| formula | symmetry | system | method | vacuum work function [eV] | measured |
|---|---|---|---|---|---|
| V | Im-3m | (100) surface | r2SCAN | 3.73 | V (Im-3m): work function = 4.44 eV (contact potential) |
| Ga1 Zr1 | I41/amd, tetragonal | (114) slab | r2SCAN | 4.06 | - |
| Fe2 Hf1 Si2 | Pbcm, orthorhombic | (110) slab | r2SCAN | 4.65 | - |
| Hf6 N1 Zn6 | Fd-3m, cubic | (100) slab | r2SCAN | 4.25 | - |
| Bi3 Cu1 Ti2 Zr3 | P63/mcm, hexagonal | (10-10) slab | r2SCAN+rVV10 | 4.23 | - |
| Ge2 Pr1 Rh2 | I4/mmm, tetragonal | (103) slab | r2SCAN | 4.09 | - |
| Nb2V | I4/mmm | (100) surface | r2SCAN | 3.67 | - |
| HfCuSiAs | P4/nmm | (103) surface | r2SCAN | 4.33 | - |
| Hf1 Mo1 N1 | P4/nmm, tetragonal | (001) slab | r2SCAN | 2.95 | - |
| Hf1 N5 Y4 | C2/m, monoclinic | (101) slab | r2SCAN | 1.78 | - |
| L1₀-ordered AgAu | - | (101) slab | r2SCAN | 4.75 | - |
| CaCd2 | Imma | (031) surface | r2SCAN | 3.24 | - |
| Nd2ScSi2 | P4/mbm | (110) surface | r2SCAN | 2.89 | - |
| Fe3 Sc2 Si1 | P63/mmc, hexagonal | (11-22) slab | r2SCAN | 3.69 | - |
| Cu3 Ge1 Te4 | I-42m, tetragonal | (001) slab | r2SCAN+rVV10 | 5.12 | - |
| D03 Fe3Ga | - | (331) slab | r2SCAN | 4.32 | - |